Computed values

Crystal & Space group & Case & Theory & Remark & Result \\
\hline
Co3RhAs4S4 & R3 & - & DSH & doubtful: the result may have an error that comes from the set-up or the analysis & optical absorption threshold at 10 per micron 3.182 eV; optical reflectance for 589 nm light 35.41 %; index of refraction at 589 nm 3.939; absorption index k at 589 nm 0.000; index of refraction at 193 nm 2.352; absorption index k at 193 nm 2.654 \\
Ti$_3$VAl$_2$N$_2$ & P3m1 & (11$\bar{2}$0) slab, 7.3 Å thick film & r²SCAN+D3(BJ) & - & surface formation energy 2.79 J m-2 \\